Task: estimate the r2SCAN meta-GGA result for AsSeI [Pmn21].
Answer: net spin moment 0.0 Bohr magnetons per atom

Task: estimate the DFT (PBEsol) result for KCa₄B₃O₉ [Ama2].
Answer: density 3.19 g/cm^3

Q: What does r2SCAN meta-GGA give for VIrSi [Pnma]?
A: The density is 10.69 g/cm^3, the energy above the convex hull of competing phases is -119 meV atom⁻¹, the cohesive energy (E_coh) is 6.29 eV atom⁻¹ and the density of states at the Fermi energy is 0.07 per eV per atom.

Q: What does strained cells' stresses (r2SCAN+rVV10) give for Cs3Au3Bi2 [R-3m]?
A: The longitudinal elastic constant cl (input to AMSET) is 29 GPa.

Q: What does PBEsol, for the best-conducting or the mean polarisation give for dicalcium nitride (Ca₂N) [R3̄m] (wavelength: 633, thickness: 200)?
A: The lowest plasmon excitation energy (polarization-averaged or polarized along the best-conducting direction) is 1.28 eV and the threshold energy for interband transitions to give ε″ = 1 (most conductive or averaged polarisation) is 1.58 eV.

Task: estimate the G0W0 from r2SCAN (with r2SCAN's spin-orbit coupling added) result for NbO(PO4) [P4/n].
Answer: theoretical smallest direct gap from G0W0 with spin-orbit coupling 5.96 eV and theoretical ΔEg (direct minus fundamental, SOC-corrected G0W0) 0.26 eV

Task: estimate the HSE06 hybrid DFT result for Mg₄LiSb₃ [R3̄m].
Answer: theoretical energy gap 0.8 eV

Task: estimate the r2SCAN+rVV10, harmonic result for HgK₆TeSe₃ [P6₃mc] (element: K).
Answer: r2SCAN rms vibrational amplitude of K per Cartesian direction at 298 K 0.170 Å